Simulation summary

At the TM level, Sc2GeSe (P4/mmm, #123) shows a density of states within about 0.4 eV of the Fermi level of 0.275 states/eV per atom.
At the DFT (PBEsol) level, Ni5Cu3Au (Imm2, #44) shows a density of states within about 0.4 eV of the Fermi level of 1.430 states/eV per atom, a spin polarisation near the Fermi level of -31.25 %, a largest spin moment on one atom of 0.339 μB and an energy of mixing from Ni5Cu4 and Ni5Au4 in the I4/mmm structure of 1.536 meV/atom.
At the DFT (PBEsol) level, Sr2AgCu3Sb4 (C222) shows a density of states within about 0.4 eV of the Fermi level of 0.309 states/eV per atom.
According to r²SCAN+rVV10, hexagonal chromium heminitride has a density of states within about 0.4 eV of the Fermi level of 1.012 states/eV per atom.
According to HSEsol, Ba2PtInO6 (Fm-3m, #225) has a density of states within about 0.4 eV of the Fermi level of 0.521 states/eV per atom.
At the MGGAC level, a neutral Mo monovacancy (v_Mo) in VMoMn4 (F-43m, #216) (supercell size: 24 atoms) shows a density of states within about 0.4 eV of the Fermi level of 1.239 states/eV per atom.
According to optPBE-vdW, VMn3Se6 (R3, #146) (remark: not the ground state) has a density of states within about 0.4 eV of the Fermi level of 0.865 states/eV per atom, a spin polarisation near the Fermi level of -3.74 % and a largest spin moment on one atom of 2.866 μB.
According to MS0, Cr4AlB6 MAB phase has a density of states within about 0.4 eV of the Fermi level of 0.350 states/eV per atom.
At the DFT (r2SCAN) level, Sc7In (Fm-3m, #225) shows a density of states within about 0.4 eV of the Fermi level of 1.392 states/eV per atom.
At the DFT (r2SCAN) level, Zn substituting for In (site 2 of 2) in In3BiTe4 (Pmmn) (1 in 12) shows a density of states within about 0.4 eV of the Fermi level of 0.412 states/eV per atom.
According to hybrid DFT (HSE06), a neutral Cu monovacancy (V_Cu) (site 4 of 5) in Pt4NiCu11 (Fmmm, #69) (supercell size: 32 atoms) has a density of states within about 0.4 eV of the Fermi level of 0.348 states/eV per atom.
According to hybrid DFT (HSE06), NbV2C2 (R-3m, #166) has a density of states within about 0.4 eV of the Fermi level of 0.394 states/eV per atom.
According to DFT (PBEsol), a neutral Pt monovacancy (V_Pt) in BaRhPtIn2 (P4/nmm, #129) (supercell size: 30 atoms) has a density of states within about 0.4 eV of the Fermi level of 0.509 states/eV per atom.
According to hybrid DFT (HSE06), a Mn atom occupying a Sc lattice site (Mn_Sc) in YScPt2 (Fm-3m, #225) (1 out of 8) has a density of states within about 0.4 eV of the Fermi level of 0.442 states/eV per atom, a spin polarisation near the Fermi level of -0.76 %, a net spin moment of the cell of 4.818 μB and a largest spin moment on one atom of 4.694 μB.
At the DFT (PBEsol) level, a neutral Cu monovacancy (V_Cu) in SrCu3O4 (Pm-3n, #223) (supercell size: 32 atoms) shows a density of states within about 0.4 eV of the Fermi level of 0.397 states/eV per atom.
At the DFT (r2SCAN) level, HgFeC4N4S4 (I-4) shows a density of states within about 0.4 eV of the Fermi level of 0.121 states/eV per atom, a spin polarisation near the Fermi level of -99.99 % and a largest spin moment on one atom of 3.484 μB.